First-principles data

compound  symmetry  case  method  remark  result
MgNi2Bi4(011) surface  Cmcm  terminated by MgBi (out of MgBi2), with Bi (out of MgBi2) and Ni beneath  r2SCAN+rVV10  -  isotropic part of the surface stress tensor (positive for tension) 0.1 N/m
Y5Sb3(0001) surface  P6_3/mcm  Y3Sb3-terminated, with 2 Y beneath and, on the other side, terminated by 2 Y, with Y3Sb3 beneath  r2SCAN+rVV10  -  average surface energy 1.07 J/m²; average tensile surface stress (τ_11 + τ_22)/2 1.1 N/m
Ca4Al2Si2O11  C2  aluminum antisite on the calcium site (Al(Ca)), site 4c at 0.24 0.51 0.22  r2SCAN with HSE06 band edges  -  (+/0) level relative to the valence band maximum 5.15 eV; (+/0) level's depth below the conduction band minimum 1.42 eV; (0/-) level relative to the valence band maximum 5.44 eV; (0/-) level's depth below the conduction band minimum 1.13 eV
Sr(NO3)2  Pa-3  erbium-for-strontium substitution (Er(Sr))  r2SCAN with HSE06 band edges  further charges may be stable  zero-phonon line for hole capture in charge state 0 4.13 eV; lattice relaxation energy for hole capture by the 0 charge state 2.17 eV; average phonon energy ⟨ħω⟩ for hole trapping at a defect of charge 0 81 meV; classical nonradiative hole-trapping barrier (defect charge 0 before capture) 0.44 eV; PL peak position for radiative hole capture by the 0 charge state 1.96 eV; luminescence band width at room temperature for capture of a hole by the defect with charge 0 1.03 eV
Ta6CN2(0001) surface  P-31m  terminated by half a plane of N, with 3 Ta beneath  DFT (r2SCAN)  -  specific surface energy 2.93 J/m²
HfSiO4  I4_1/amd  yttrium-for-hafnium substitution paired with a phosphorus-for-silicon substitution (Y(Hf)–P(Si))  DFT (r2SCAN)  some electrons of P_Si–Y_Hf(-4) may be the host's own; P_Si–Y_Hf(-4) may not be converged  (2-/4-) level relative to the valence band maximum 5.91 eV
PtN2S2  C2/m  missing platinum atom (v(Pt))  r2SCAN+rVV10 with HSE06 band edges  further charges may be stable  zero-phonon line (ZPL) for electron capture at q = +1 1.81 eV; Franck–Condon shift for electron capture at charge +1 0.04 eV; luminescence peak if a centre of charge +1 captures an electron radiatively 1.77 eV; free-to-bound emission linewidth at room temperature (electron capture in charge state +1) 0.11 eV
YNi2Si2(001) surface  I4/mmm  Si-terminated, with 2 Ni beneath  DFT (r2SCAN)  -  E_vac − E_F 4.64 eV
half-Heusler TaRuSb  -  nitrogen-for-antimony substitution (N(Sb))  hybrid DFT (HSE06)  -  (4+/+) level relative to the valence band maximum 0.15 eV; (4+/+) level's depth below the conduction band minimum 1.14 eV; (-/2-) level relative to the valence band maximum 0.83 eV; (-/2-) level's depth below the conduction band minimum 0.46 eV; (2-/3-) level relative to the valence band maximum 1.00 eV; (2-/3-) level's depth below the conduction band minimum 0.29 eV
Zn0.5Ni0.5TiO3  R-3  randomly substituted solid solution  r2SCAN+U  -  volume 10.2 Å3/atom
quadruple perovskite ErCu3Fe4O12(100) surface  -  terminated by half a plane of Fe, with 2 O beneath  r2SCAN+U  4f levels left out  filled surface-state position with respect to the VB maximum 0.50 eV; isotropic part of the surface stress tensor (positive for tension) 0.0 N/m
Ca3Ni4In4(100) surface  I-43m  terminated by 2 Ni, with 2 In beneath and, on the other side, terminated by 3 Ca, with 2 Ni beneath  DFT (r2SCAN)  -  average surface energy 1.19 J/m²; average tensile surface stress (τ_11 + τ_22)/2 0.2 N/m